Calculated properties

| formula | symmetry | theory | result |
|---|---|---|---|
| cubic In1 Ni2 O4 | Fd-3m | r²SCAN | volumetric mass density 6.43 g/cm3; ΔE vs. competing phases 63 meV/atom; atomisation energy per atom 4.63 eV atom⁻¹; D(EF) 0.45 per eV per atom |
| orthorhombic K2 Pd1 Se2 | Immm | r²SCAN | volumetric mass density 4.20 g/cm3; ΔE vs. competing phases -54 meV/atom; atomisation energy per atom 3.23 eV atom⁻¹ |